First-principles data

At the r2SCAN level, NbCrIr6 intermetallic (space group P-6m2, no. 187) shows an orbital-resolved DOS at EF for Nb 4d (eV⁻¹ per Nb atom) of 0.20, an orbital-resolved DOS at EF for Cr 3d (eV⁻¹ per Cr atom) of 0.97 and an orbital-resolved DOS at EF for Ir 5d (eV⁻¹ per Ir atom) of 0.53.
According to r²SCAN+U, AgPuO4 (silver plutonium oxide) (space group C2/m, no. 12) has a size of the spin moment per silver atom with spin-orbit interaction included of 0.18 μB, a size of the spin moment per plutonium atom with spin-orbit interaction included of 1.49 μB and a size of the spin moment per oxygen atom with spin-orbit interaction included of 0.11 μB.